First-principles data

compound; space group; method; remark; result
Sc₂PtAg; P4/mmm; r2SCAN; -; Fermi-level density of states 0.65 per eV per atom
Mg8In3Ga2; Cmmm; r2SCAN; -; "width of the photon-energy range with hyperbolic dispersion 0.00 eV; ⟨ε2^inter⟩ (800–2500 nm) 41"
YNbON₂; P1; r2SCAN shifted to the HSE06 gap; -; "refractive index at 589 nm in a direction 38° from the a axis 2.84; principal refractive index at 589 nm (42° from b) 3.06; n(589 nm) at 15° from c 3.19"
LaPmBr₅; P2₁/m; HSE06; 4f levels left out; calculated lowest direct bandgap 1.04 eV